Simulation summary

With r²SCAN+rVV10, we obtain for the band of the antisymmetric Ge-H stretch of GeH2 bonded to two Ge (one mode per cell) at the reacting site after the step Ge2H6(g) → Ge2H5* + H* (at neighbouring atoms of two dimers in one row (bare Si and bare Ge)) on clean Si(001)-2×1 (2.4 nm² cell) (remark: not checked against measurements; the product may have lower forms) an IR band intensity per simulation cell (electric field along the surface normal) of 3.4 km/mol.
With TASK, we obtain for V_O with added H near the a-HfO2/a-SiO2 interface (model 2) (1.0 Å from interface 1 on the amorphous HfO2 side) (remark: one site in one model; a metastable level in HSE06; the passivant doesn't stay bonded at the defect; a nearby site is lower; a lower state of another sort isn't counted; its depth differs with its charge; the same calculation in HSE06 missed its lab check) a trap energy ET − EV for the +3/+2 transition, with respect to the a-HfO2 valence band of 3.51 eV.
Calculations on wurtzite AlN co-doped with Sr (25% of cation sites) and Ge (25% of cation sites) (σ = 0, single SQS configuration, Al24Sr12Ge12N48) with DFT (PBEsol) (remark: the same calculation in HSE06 missed its lab check) yield a calculated VBM–CBM gap (counting any defect levels) of 0.8 eV.
With PBEsol ΔSCF on r²SCAN+rVV10 geometries, we obtain for an F atom (in F3S; bonded to S, and to Zr of the surface; F-S 1.86 Å, F-surface Zr 2.29 Å) of reacted SF4 (split into F3S (on O and Zr) and F (on Zr)) on clean (-111) face of ZrO2 in the monoclinic phase (surface coverage 0.75 nm⁻²) (remark: its lab check passed, but had no case like this; other products may be lower) a binding energy Eb of the fluorine 1s level with respect to the vacuum level of the surface without adsorbates (calibrated to one measured line) of 690.47 eV.
Calculations on Ti(Si)–O(C) in 4H-SiC (4H polytype, charge +1, spin 1/2, on the hexagonal site of C and the quasi-cubic site of Si, about Cs symmetry, nucleus: Si with 4 C at 1.83 to 1.91 Å, 3.11 Å from the atom with the most spin, mean of 2 alike) with DD-PBE0 on HSE06 geometries yield a net unpaired spin inside the atomic Voronoi polyhedron of 0.007 electrons.
Calculations on a Rh(Al) center in ordered In0.75Al0.25As (P-43m, #215) (atomically ordered alloy) with HSE06 hybrid DFT yield a q_min (lowest stable charge state) of -1 e.
Calculations on dissociation of adsorbed SiHCl3 into SiHCl2* and Cl* on Si-terminated TaSi2(10-12) bearing 3.9 N(CH3)2 per nm² (slab cell with a surface area of 1.53 nm²) with rev-vdW-DF2 (remark: the barrier may be too low, as DFT didn't follow the whole path) yield a TS Si···Cl distance (bond cleavage) of 2.66 Å, an imaginary frequency of the transition state (magnitude, rigid slab) of 130 cm⁻¹, a q_Bader(ads) at the TS of -0.72 e and a zero-point vibrational energy correction to the forward reaction barrier of -0.07 eV.
With rev-vdW-DF2//r²SCAN+rVV10, we obtain for the reaction H2O(g) → O(surface) + H2(g) on O-adsorbed ZrN(100) (θ = 4.8 O/nm², initially adsorbate-free surface) (0.84 nm² slab cell) (remark: not checked against measurements; a rebuilt layer, which a real surface needn't reach) a ΔEr averaged over coverage from 0 to this value of -1.49 eV.